formula & method & result \\
\hline
the gas-phase ligand exchange SnH(CH3)3 + SiH4 → SnH2(CH3)2 + SiH3CH3 & ωB97X-D3(BJ) & length of the newly formed Sn–H bond in the first product 1.71 angstrom; Mayer bond order between the newly bonded Sn and H atoms in the first product 0.94; first product's Hirshfeld charge on tin 0.43 e; newly formed Si–C bond distance in product 2 1.87 angstrom; MBO(Si–C) for the new bond in the second product 1.10; Hirshfeld charge of the silicon atom in the second product 0.31 e \\
protonolysis reaction SnHCl$_{3}$(g) + H$_{2}$(g) → SnH$_{2}$Cl$_{2}$(g) + HCl(g) & ωB97X-D3(BJ) & length of the newly formed Sn–H bond in the first product 1.69 angstrom; Mayer bond order between the newly bonded Sn and H atoms in the first product 0.93; first product's Hirshfeld charge on tin 0.52 e; newly formed H–Cl bond distance in product 2 1.28 angstrom; MBO(H–Cl) for the new bond in the second product 0.99 \\